Computed values

- Ca2Cu9Ti8Ru4O36 (space group Immm): r2SCAN meta-GGA bulk modulus 225 GPa